Calculated properties

H_i near the SiO₂/Si₀.₇₅Ge₀.₂₅(001) interface, Si₀.₇₅Ge₀.₂₅ strained to Si, amorphous SiO₂ layer, 2.0 Å away from interface 2, bonded to 1 oxygen when the charge is +1 and to 1 hydrogen when it is -1 by HSE06 hybrid DFT (remark: one site in one model; the defect moves or rebonds away from this site; its depth differs with its charge; this method missed its lab check) -> E(+1/-1) − E_V, with E_V of Si₀.₇₅Ge₀.₂₅ 0.61 eV, energy from the +1/-1 defect transition level up to the Si₀.₇₅Ge₀.₂₅ CBM 0.30 eV, ε(+1/-1) − E_VBM, a-SiO₂ 4.88 eV, E_CBM(a-SiO₂) − ε(+1/-1) 2.59 eV